* an extra Ir atom in amorphous Y2O3, charge +1, mean over cells: r2SCAN meta-GGA (remark: a learned potential made the glass) Bader charge of Ir at the transition state of migration 0.34 e, transition-state total magnetic moment for migration 0.0 μ_B, d_min(Ir–X), X = any atom, migration saddle point 2.07 Å, host strain energy at the saddle point of the hop 3.17 eV